ZrCp(NMe2)3 adsorbed on Si(111), with one CH3 on each top Si atom, coverage 0.87 per nm², intact by r2SCAN+rVV10 → shortest nonbonded H···H distance between adsorbate and surface 2.27 Å, largest change in zirconium-carbon bond length on adsorption -0.053 Å, largest change in zirconium-nitrogen bond length on adsorption 0.027 Å